Simulation summary

When TaSi₂C₃ in P3m1 is calculated with DFT (LDA), the DOS near EF (about ±0.2 eV) is 0.416 states/eV per atom.